{"formula": "CaGa2Se4", "sg": "Cccm", "xc": "DFT (r2SCAN)", "static relative permittivity": 12.2}
{"formula": "MgV2Rh3", "sg": "P4/mmm, #123", "xc": "DFT (r2SCAN)", "volume [A^3/atom]": 14.0}
{"formula": "MgGa2Te3Se", "sg": "P1, #1", "xc": "DFT (r2SCAN)", "directionally averaged hole effective mass (harmonic mean) [mₑ]": 0.371, "G_VRH [GPa]": 17.60, "polycrystalline Young's modulus (Hill) [GPa]": 44.47, "frequency of the highest optical mode at Γ in the computed cell [cm^-1]": 268.9, "ΔH_mix relative to MgGa2Te4 (I-4) and MgGa2Se4 (I-4) [meV per atom]": 9.334, "Voigt-Reuss-Hill Poisson ratio ν_VRH": 0.263}
{"formula": "Mg3Cd2HgSe6", "sg": "P3m1, #156", "xc": "MVS", "calculated lowest direct bandgap [eV]": 1.964}